SCAN predicts that Rb4Al3GaSi2Ge2 (Imm2) (remark: doubtful: it includes the strain energy of another functional's geometry) has a mixing energy relative to Rb2Ga2SiGe and Rb2Al2SiGe in the P-6m2 structure of -0.181 meV per atom.